At the hybrid DFT (HSE06) level, a neutral Au vacancy (8-fold site) in Au6Cu in P4/mmm (28-atom cell, Cu-rich) (remark: doubtful: it includes the strain energy of another functional's geometry) shows a formation energy E_f of 0.91 eV.

According to LAK, a neutral tin-site vacancy (11-fold site) in Mg2Pd3Sn2 in R3m (28-atom supercell, referenced to the pure elements) (remark: doubtful: it includes the strain energy of another functional's geometry) has a formation energy E_f of 1.44 eV.

According to SevenNet-l3i5 (machine-learned potential), a neutral Ge vacancy (site 2 of 8) in Sn7SiGe8 in P1 (32-atom cell, from the pure elements) has a formation energy E_f of 0.55 eV.

According to DFT (PBEsol), a neutral scandium-site vacancy in Mg3Sc2Au2Zn in P-4m2 (32-atom supercell, referenced to the pure elements) has a formation energy E_f of 1.14 eV.

At the DFT (r2SCAN) level, neutral cobalt on the sulfur site (5-fold site) in pentlandite FeCo8S8 (34-atom supercell, referenced to the pure elements) (remark: doubtful) shows a formation energy E_f of 4.19 eV.

According to r2SCAN+rVV10, neutral tungsten on the rhodium site (next to 12 Rh) in WRh7 in Fm-3m (32-atom host supercell, Rh-rich regime) (remark: doubtful: it includes the strain energy of another functional's geometry) has a formation energy E_f of -0.28 eV.

According to PET-MAD-S 1.6 (machine-learned potential), a neutral boron-site vacancy in CaPt2B2C in I4/mmm (30-atom supercell, referenced to the pure elements) has a formation energy E_f of 3.26 eV.

At the PET-OMat-S (machine-learned potential) level, a neutral magnesium-site vacancy in MgPtSn in F-43m (24-atom supercell, referenced to the pure elements) shows a formation energy E_f of 2.01 eV.

At the DFT (r2SCAN) level, neutral rhodium on the manganese site in NbMnRh6 in P4/mmm (32-atom supercell, referenced to the pure elements) shows a formation energy E_f of 1.13 eV.

At the PET-OMat-S (machine-learned potential) level, a neutral tellurium-site vacancy (next to 3 Cd and 1 Zn) in Cd3ZnSTe3 in Amm2 (32-atom supercell, referenced to the pure elements) shows a formation energy E_f of 1.59 eV.

According to DFT (r2SCAN), a neutral Mg vacancy in MgCrPd6 in P4/mmm (32-atom cell, from the pure elements) has a formation energy E_f of 3.17 eV.

At the DFT (r2SCAN) level, a neutral Mg vacancy (site 3 of 3) in Mg2ZnO3 in Cmmm (48-atom cell, from the pure elements) shows a formation energy E_f of 7.87 eV.

At the MS-PBEl level, neutral indium on the palladium site (site 3 of 5) in ZrPd14In in P4/mmm (32-atom supercell, referenced to the pure elements) (remark: doubtful: it includes the strain energy of another functional's geometry) shows a formation energy E_f of -1.75 eV.

At the PET-OMAD-S (machine-learned potential) level, a neutral hafnium-site vacancy (site 1 of 3) in ordered Hf0.75Zr0.25N in R3m (32-atom supercell, referenced to the pure elements) shows a formation energy E_f of 3.50 eV.

According to DFT (PBEsol), a neutral gold-site vacancy in PdAu2Sn2 in C2/c (30-atom supercell, referenced to the pure elements) has a formation energy E_f of 0.45 eV.

At the MACE-MPA-0 (machine-learned potential) level, a neutral gallium-site vacancy (next to 2 As and 2 P) in In2Ga2P3As in Amm2 (32-atom supercell, referenced to the pure elements) shows a formation energy E_f of 2.50 eV.